Calculated properties

Nb₃ReS₄Se₄ [#156], biaxial ε_∥ = +2%, (0001) plane / GFN1-xTB (tight binding) (remark: doubtful: it relaxed to a cell whose proportions differ from the given one's by over 8%) / theoretical band-gap energy 0.00 eV
YCrO₃ [#62], magnetic moments reversed on every other (110) plane / AM05 / theoretical band-gap energy 1.21 eV
GeNi₃Si₄ [#146] / DFT (LDA) / theoretical band-gap energy 0.00 eV
Al₄P₃As [#38], biaxial ε_∥ = +1%, (001) plane / HSE06@PBE (remark: doubtful: the step to a band edge, which was taken from another method's bands, may not hold here) / theoretical band-gap energy 2.10 eV